[HSE06] ordered SnS₀.₄Te₀.₆ (R3̄m), cell parameters taken from Pb₅S₂Te₃: calculated band gap = 0.3 eV
[HSE12s] UCuP₂ (I4/mmm), under biaxial strain of +4.5% in the (001) plane, other dimensions fixed: calculated band gap = 0.0 eV
[PBEsol] Ca2SnPbAsP (P4mm), +3% biaxial strain in the (001) plane: calculated band gap = 0.0 eV
[HSE06] Zn₂SiO₄ (I4/mmm): calculated band gap = 3.2 eV [experiment: Zn2SiO4 (willemite, R-3): band gap = 5.4 eV]
[vdW-DF3-opt1] Pb₂Se₃ (R3̄m), cell parameters taken from Sn₂Se₃: calculated band gap = 0.0 eV
[r2SCAN] Magnéli phase Ti₉O₁₇, under biaxial strain of +2% in the (010) plane, other dimensions fixed: calculated band gap = 0.0 eV
[PBE0@PBE] kyanite (Al₂SiO₅), -2.4% [100] uniaxial strain: calculated band gap = 8.6 eV [experiment: unstrained Al2SiO5 (kyanite, P-1): band gap = 9.4 eV (300 K, normal-incidence specular reflectance)]
[HSE06] CdPb₄S₃Se₂ (I4/mmm): calculated band gap = 1.3 eV
[r2SCAN+D3(BJ)] SnGeBi₄Te₈ (Cm), +1.5% [010] uniaxial strain: calculated band gap = 0.2 eV
[r2SCAN] Ta₄VPd (Amm2): calculated band gap = 0.0 eV
[HSE06] ordered In₀.₈Ga₀.₂P (R3̄m): calculated band gap = 0.0 eV [experiment: In0.8Ga0.2P (alloy, F-43m): band gap = 1.54 eV (single crystal, 300 K, direct, absorption)]
[HSE06] MgSn₃O₄ (P4mm), under 0.5 GPa pressure: calculated band gap = 1.4 eV
[PBEsol] Cd3Mg3S2Se4 (P3m1): calculated band gap = 1.2 eV
[TM] MnIr₈ (I4/mmm): calculated band gap = 0.0 eV
[GLLB-SC] Sc₂In₂Al₃N₇ (Cm): calculated band gap = 3.6 eV
[PBEsol+DMFT] Mo5W4Al (P4/mmm): calculated band gap = 0.0 eV
[HSE06] SnInSbTe₄, 2D slab: calculated band gap = 0.6 eV
[HISS] MnFe₂Co₄Pt₂ (P3m1), biaxial ε_∥ = +2%, (0001) plane: calculated band gap = 0.0 eV
[HSE06] FeCo₃ (P6̄m2): calculated band gap = 0.0 eV
[TM] XeF2 (I4/mmm): calculated band gap = 3.3 eV
[PBEsol] BaSrZrTaO₆ (P4/nmm): calculated band gap = 0.0 eV
[HSE12s] Be₅Fe (F4̄3m), +3% [001] uniaxial strain: calculated band gap = 0.0 eV
[HSE06] Hf₂SSeTe₂ (Pmm2), under 1.5 GPa pressure: calculated band gap = 0.0 eV
[LDA] Heusler Ni₂CuSn, biaxial ε_∥ = -2%, (111) plane: calculated band gap = 0.0 eV
[vdW-DF-cx] K₂TeBr₄I₂ (C2/m): calculated band gap = 1.9 eV
[evGW0@r2SCAN] C₁₄H₁₂N₂S₄ (P1̄), under 2 GPa pressure: calculated band gap = 2.5 eV
[GW (G0W0@r2SCAN)] 3R-InSe, biaxial ε_∥ = +2.4%, (101̄0) plane: calculated band gap = 1.5 eV [experiment: unstrained InSe (rhombohedral, R3m): band gap = 1.32 eV (indirect)]
[WC] CsLaIn₂Cl₆ (R3): calculated band gap = 3.0 eV
[rMGGAC] Ag₃InSn₃Bi (Pmm2): calculated band gap = 0.0 eV
[DD-r2SCANH] La₄NiO₈ (Cmmm): calculated band gap = 2.6 eV
[HSE06] Co₃AgAl₄ (P4/mmm): calculated band gap = 0.0 eV
[HSE06] CoCr₂Se₄ (C2/m), biaxial ε_∥ = -1.5%, (001) plane: calculated band gap = 0.0 eV